DFT results

Calculations on the (110) surface of rhodium silicide Rh2Si (space group Pnma, no. 62) (outer planes as cut: Rh/Rh/Si/Si at depths of 0.0/0.4/0.6/0.8 Å, axes: 5.5 × 3.9 × 7.4 Å) with rev-vdW-DF2 (remark: not checked against measurements) yield an E_vac − E_F of 4.89 eV. Calculations on the (010) surface of scandium silicide ScSi (space group Cmcm, no. 63) (outer planes as cut: Sc/Sc/Si/Si at depths of 0.0/2.2/2.8/4.4 Å, axes: 4.0 × 9.9 × 3.7 Å) with RPBE//rev-vdW-DF2 (remark: not checked against measurements) yield an E_vac − E_F of 2.69 eV. With r2SCAN+rVV10, we obtain for Co(0001) with 25% of its top-layer atoms replaced by Pb (remark: the added element's arrangement is assumed) an E_vac − E_F of 4.12 eV. Measurements on Ru (hcp, P63/mmc) find a work function of 4.71 eV (298 K). Calculations on the (01-19) surface of Ru (space group P6_3/mmc, no. 194) (unreconstructed, vicinal to (0001)) with RPBE on rescaled PBEsol geometries (remark: not checked against measurements) yield an E_vac − E_F of 4.57 eV. Calculations on the (201) surface of hafnium silicide HfSi (space group Pnma, no. 62) (outer planes as cut: Hf/HfSi/Si/Si at depths of 0.0/0.6/1.2/1.5 Å, axes: 6.9 × 3.8 × 5.2 Å) with RPBE//rev-vdW-DF2 (remark: not checked against measurements) yield an E_vac − E_F of 4.11 eV. Measurements on Rh (fcc, Fm-3m) find a work function of 4.98 eV (298 K). With DFT (PBEsol), we obtain for the (401) surface of Rh (space group Fm-3m, no. 225) (unreconstructed, vicinal to (100)) (remark: not checked against measurements) an E_vac − E_F of 4.92 eV. Calculations on the (210) surface of Pt-Al compound PtAl2 (space group Fm-3m, no. 225) (outer planes as cut: Al2/Pt/Al2/Pt at depths of 0.0/0.7/1.3/2.0 Å) with r2SCAN+rVV10//rev-vdW-DF2 (remark: not checked against measurements) yield an E_vac − E_F of 4.37 eV. Measurements on PtSi (Pnma) find a work function of 4.97 eV. With optB88-vdW//rev-vdW-DF2, we obtain for the (201) surface of platinum silicide PtSi (space group Pnma, no. 62) (outer planes as cut: Si/Si/Pt/PtSi at depths of 0.0/0.3/0.6/0.9 Å, axes: 5.7 × 3.6 × 6.0 Å) (remark: not checked against measurements) an E_vac − E_F of 5.02 eV.